Compound & Symmetry & System & Method & ⟨d$_{NN}$⟩ [angstrom] & Film thickness (nucleus to nucleus) [angstrom] & Minimum atomic pair distance r$_{min}$ [angstrom] \\
\hline
barium gallium silicide Ba$_3$Ga$_4$Si$_2$ & C2/m & (110) surface plane, 12.1 Å thick & r²SCAN & 2.750 & 11.22 & 2.324 \\